Simulation summary

When the Co-Cu compound CoCu3 (space group P-6m2, #187) is calculated with r²SCAN, the lowest optical phonon at the zone centre (negative if imaginary) is 76.39 cm⁻¹.

When Cu substituting for Au (Cu_{Au}) in Ba-Ca-Au compound Ba2CaAu (space group P4/mmm, #123) (1 in 8) is calculated with HSE06, the density of states within about 0.4 eV of the Fermi level is 0.883 states/eV per atom.

We ran HSE06 on calcium vanadium oxide (CaV3O8) (space group C2/m, #12) (remark: doubtful) and found that its computed band gap is 1.8 eV.

When Be substituting for Pd (Be_{Pd}) in L12 FePd3 (space group Pm-3m, #221) (1 in 24) is calculated with MACE-MPA-0 (machine-learned potential), the substitution energy is -0.3 eV.

When the Co-Pd-Ni compound Co2Pd4Ni5 (space group C2/m, #12) is calculated with HSE06 (remark: doubtful: the cells may be in different spin or electronic states, so their differences needn't come from the stated change), the volume is 13 Å³ per atom.

When a (001)-oriented surface of Eu-Ir-Sn compound EuIrSn2 (space group Cmcm, #63) (3.7 Å film) is calculated with PBEsol, the net magnetic moment is 1.8 μB per atom.

We ran LDA on a (110)-oriented surface of Rb2TcCl2I4 (space group C2/m, #12) (18.3 Å film) and found that its computed band gap is 0.0 eV.

We ran WC on Sb substituting for vanadium (Sb_{V}) in titanium vanadium oxide (TiVO4) (space group Pca2_1, #29) (1 in 8) and found that its net spin moment of the cell is 8 μB and its largest spin moment on one atom is 1.534 μB.